Computed values

[DFT (r2SCAN)] Sc3B2N4 [#71]: net moment = 0.00 μB per atom
[hybrid DFT (HSE06)] PaO2I [#12]: theoretical band gap = 1.74 eV
[r²SCAN+rVV10] cesium zinc tin arsenide Cs2Zn3SnAs4 [#72]: density = 5.48 g/cm³, energy above competing phases = -22 meV/atom, cohesive energy = 2.70 eV/atom
[DD-RSH-CAM with spin-orbit coupling] CuAu-ordered Ga0.5Al0.5As: theoretical band gap = 1.90 eV
[DFT (PBE)] Cr(OH)S [I41md]: largest atomic moment = 2.52 μB, magnetisation = 0.00 T, lead of parallel spins over the best other order = -16 meV per magnetic atom
[DFT (r2SCAN)] lanthanum osmium oxide La3Os2O10 [#12]: theoretical band gap = 0.00 eV
[DFT (r2SCAN)] intermetallic MoGa4 [#229]: net moment = 0.00 μB per atom
[DFT (r2SCAN)] Sr3AsN [#62]: net moment = 0.00 μB per atom
[DFT (PBE)] beryllium titanium oxide BeTiO3 [#167]: volume = 9.2 Å³ per atom
[DFT (r2SCAN)] intermetallic Y3Zn11 [#71]: energy of formation = -0.38 eV per atom
[DFT (r2SCAN)] nickel aluminum silicide Ni5Al4Si6 [#139]: density = 4.64 g/cm³, energy above competing phases = -22 meV/atom, cohesive energy = 4.85 eV/atom, states at Fermi level = 0.25 per eV per atom
[DFT (r2SCAN)] PdF2 [Pbcn]: theoretical least direct gap = 1.76 eV
[DFT (r2SCAN)] W2N3 [R-3m], no spin: energy of formation = -0.11 eV per atom
[r²SCAN+rVV10] potassium beryllium hydride KBeH3 [#19]: net moment = 0.00 μB per atom
[r²SCAN+U] cobalt hafnium fluoride CoHfF6 [#149]: bulk modulus = 42 GPa
[DFT (PBE)] CsB2F7 [#5]: theoretical least direct gap = 7.69 eV
[DFT (r2SCAN)] LiSiB [#216]: theoretical band gap = 0.34 eV
[r²SCAN+rVV10] AuBi2O2I3 [#129]: net moment = 0.00 μB per atom
[DFT (r2SCAN)] intermetallic LiNbOsSn [#216]: density = 10.70 g/cm³, energy above competing phases = -79 meV/atom, cohesive energy = 5.21 eV/atom
[DFT (r2SCAN)] intermetallic UPt2 [#63]: largest atomic moment = 1.89 μB, magnetisation = 0.00 T, size of the spin polarisation at Fermi level = 0.0 %, lead of parallel spins over the best other order = -15 meV per magnetic atom
[DFT (PBE)] SmNi2Zn [Pmma]: shear modulus = 40.5 GPa, Young's modulus = 105 GPa
[r²SCAN+rVV10] BaNbO3Br [I4mm]: density = 5.36 g/cm³, energy above competing phases = 192 meV/atom, cohesive energy = 6.00 eV/atom
[diffusion Monte Carlo on cohesion (with LDA's fixed nodes)] calcium silicide Ca2Si [#225]: cohesive energy by diffusion Monte Carlo = 3.25 eV per atom
[DFT (r2SCAN)] manganese nickel phosphide Mn6Ni16P7 [#225] (remark: the magnetic order is undecided): size of the spin polarisation at Fermi level = 47 %
[HSEsol] CsGeI2Cl [#8]: theoretical band gap = 1.42 eV
[DFT (r2SCAN)] IrSbP [#198]: volume = 18.5 Å³ per atom
[DFT (PBEsol)] platinum aluminum silicide Pt4AlSi [#129]: net moment = 0.00 μB per atom
[r²SCAN+rVV10] cesium copper vanadium sulfide CsCu2VS4 [#28]: net moment = 0.00 μB per atom
[DFT (PBE)] AlKSiS4 [#82]: volume = 25.8 Å³ per atom
[DFT (r2SCAN)] lead manganese telluride Pb4MnTe5 [#164]: theoretical band gap = 0.63 eV
[r²SCAN+rVV10] thallium gold chloride TlAuCl2 [#12]: net moment = 0.00 μB per atom
[DD-r²SCANH with spin-orbit coupling] lutetium iodide LuI3 [#148]: excess of the least direct gap over the band gap by DD-r2SCANH = 0.37 eV